Simulation summary

With r2SCAN on HSE06 geometries, we obtain for the N_i–O_i complex in 4H-silicon carbide (P63mc, no. 186) (4H polytype, charge 0, spin 1/2, about Cs symmetry, nucleus: Si with 4 C at 1.84 to 1.89 Å, 2.67 Å from the atom with the most spin, mean of 2 alike) (remark: this charge is never the stable one; the isotropic part lacks core polarization) an isotropic hyperfine constant a(²⁹Si) of -96.0 MHz and an anisotropic part b of the silicon-29 hyperfine interaction (where A∥ = a + 2b) of -15.2 MHz.
Calculations on interstitial Ru in diamond cubic Si (Fd-3m) (charge -1, spin 1/2, about D2d symmetry, nucleus: Si with 4 Si at 2.35 to 2.36 Å, 5.94 Å from the atom with the most spin, mean of 4 alike) with HSE06 (remark: the isotropic part lacks core polarization) yield an isotropic hyperfine constant a(²⁹Si) of 5.74 MHz and an anisotropic part b of the silicon-29 hyperfine interaction (where A∥ = a + 2b) of -0.28 MHz.